DFT results

Task: estimate the HSE12 result for a (010)-oriented surface of monoclinic Zr₃Ru₂Si₄ (space group C2/m) (thickness t = 8.0 Å) (remark: doubtful: it includes the strain energy of another functional's geometry).
Answer: surface energy per unit area 2.3 J/m^2

Q: What does MACE-MPA-0 (machine-learned potential) give for a neutral vacancy on the Se sublattice (6-fold site) in a sheet of In₃Se₄ (28-atom simulation cell, In-rich chemical potentials)?
A: The energy of formation is 0.7 eV.

Q: What does hybrid DFT (HSE06) give for a neutral vacancy on the Ru sublattice (site 3 of 3) in monoclinic Ru₅Al₆ (space group C2/m) (supercell of 33 atoms)?
A: The DOS near EF (about ±0.4 eV) is 0.347 states/eV per atom.

Q: What does DFT (LDA) give for the (110) surface of SrAuBiSe3 (space group P21/m) (10.8 Å film)?
A: The ionization potential (IP) is 4.9 eV.

Q: What does DFT (PBEsol) give for a neutral In-on-Ga antisite (site 2 of 3) in InGa5P6 (space group Pmm2) (24-atom cell, from the pure elements)?
A: The energy of formation is 0.6 eV.

Task: estimate the TPSS result for a neutral Cd interstitial in trigonal Cd₅HgS₃Se₃ (space group P3m1) (relative to the pure elements, supercell of 36 atoms) (remark: doubtful: it includes the strain energy of another functional's geometry).
Answer: energy of formation 0.9 eV

Task: estimate the hybrid DFT (HSE06) result for Si substituting for Hg in stannite Cu2HgGeS4 (space group I-42m) (1 in 4) (remark: doubtful).
Answer: cell spin magnetic moment 0.000 μB

Q: What does DFT (r2SCAN) give for Bi at the Te position (site 1 of 2) in trigonal ordered ZnS₀.₃₇₅Se₀.₃₇₅Te₀.₂₅ (space group P3m1) (site fraction 1/6)?
A: The cell length a is 4.001 Å, the c-axis length is 26.49 Å, the mean dopant-site bond length (CN = 4) is 2.615 Å and the change in average atomic volume is 0.110 %.

Task: estimate the hybrid DFT (HSE06) result for a (110) surface slab of ordered Sr₀.₅Ca₀.₅Ag (≈11 Å thick, Ca → Ba substitution at the outermost Ca sites).
Answer: DOS near EF (about ±0.2 eV) 0.689 states/eV per atom

Task: estimate the optB88-vdW result for W at the Mo position in tetragonal TiMoAl₄ (space group I4̄m2) (site fraction 1/4) (remark: doubtful: it includes the strain energy of another functional's geometry).
Answer: energy of substitution 0.5 eV

Q: What does DFT (LDA) give for P at the O position (site 2 of 3) in monoclinic CaSeO₃ (space group P2₁/c) (site fraction 1/24)?
A: The cell spin magnetic moment is 1.001 μB and the max. atomic spin moment ms is 0.321 μB.

Task: estimate the PET-OMAD-S (machine-learned potential) result for orthorhombic TlI₃ (space group Pnma).
Answer: formation energy -0.5 eV/atom

Q: What does rev-vdW-DF2 give for monoclinic ordered InSb₂Te₀.₅Se₃.₅ (space group Pm)?
A: The DOS near EF (about ±0.4 eV) is 0.376 states/eV per atom and the enthalpy of mixing ΔH_mix from the R3̄m end members InSb₂Te₄ and InSb₂Se₄ is -3.381 meV atom⁻¹.

Task: estimate the vdW-DF-cx result for B at the C position (next to 3 Hf and 3 Zr) in rhombohedral Hf₂Zr₃C₂N₃ (space group R3m) (site fraction 1/8) (remark: doubtful: it includes the strain energy of another functional's geometry).
Answer: energy of substitution 1.2 eV

Task: estimate the BEEF-vdW result for orthorhombic Ta₃CuAu₂Zn₆ (space group Cmmm).
Answer: DOS near EF (about ±0.4 eV) 0.389 states/eV per atom and enthalpy of mixing ΔH_mix from the P4/mmm end members TaCuZn₂ and TaAuZn₂ -5.651 meV atom⁻¹

Q: What does PET-MAD-S 1.6 (machine-learned potential) give for orthorhombic Rb₂GeClBr₃ (space group Immm)?
A: The modulus of rigidity (Hill average) is 8.24 GPa, the VRH Young's modulus is 21.62 GPa, the isotropic Poisson ratio (VRH) is 0.311, the longitudinal sound speed in the polycrystalline material is 2.929 km/s, the transverse wave speed cT in a polycrystalline solid is 1.533 km/s and the θD^el is 156.0 K.

Q: What does MS2 give for Ga5N3Se3 (space group Pmm2)?
A: The DOS near EF (about ±0.4 eV) is 0.061 states/eV per atom.

Task: estimate the hybrid DFT (HSE06) result for a (112̄0)-oriented surface of trigonal YScSe₂ (space group P3̄m1) (thickness t = 9.5 Å).
Answer: DOS near EF (about ±0.2 eV) 0.550 states/eV per atom

Task: estimate the vdW-DF3-opt2 result for a neutral vacancy on the Si sublattice (3-fold site) in monoclinic ScCoTiSi₂ (space group C2/m) (supercell of 30 atoms).
Answer: DOS near EF (about ±0.4 eV) 0.741 states/eV per atom

Task: estimate the hybrid DFT (HSE06) result for Mn at the Ir position in Cu3Au-type TaIr₃ (site fraction 1/24) (remark: doubtful).
Answer: cell spin magnetic moment 3.212 μB

Task: estimate the RS-DDH result for cubic Fr₂AgInCl₆ (space group Fm3̄m).
Answer: calculated largest gap near EF 3.454 eV and calculated E_gap (HOMO-LUMO) 3.454 eV

Task: estimate the DFT (r2SCAN) result for a (101)-oriented surface of tetragonal ScSnTe (space group P4/nmm) (thickness t = 11.1 Å) (remark: doubtful).
Answer: DOS near EF (about ±0.2 eV) 0.332 states/eV per atom

Q: What does DFT (r2SCAN) give for a neutral vacancy on the O sublattice (1-fold site) in trigonal SrHfV₂O₈ (space group P3̄m1) (relative to the pure elements, supercell of 36 atoms)?
A: The energy of formation is 4.7 eV.

Task: estimate the AM05 result for Ni3Ga2Al (space group P-3m1).
Answer: DOS near EF (about ±0.4 eV) 0.449 states/eV per atom